Calculated properties

| Compound | Space group | Case | Functional | Calculated VBM–CBM gap [eV] |
|---|---|---|---|---|
| Pd2GeIn | C222 | external pressure of 5 GPa | DFT (PBEsol) | 0.00 |
| Ga2AlPAs2 | Imm2 | under biaxial strain of -1% in the (001) plane | mBJ | 2.07 |
| Al2TeS | Fmmm | at 1 GPa | DFT (r2SCAN) | 0.00 |
| BaPbHf2O6 | P4/mmm | - | PBE0@PBE | 5.73 |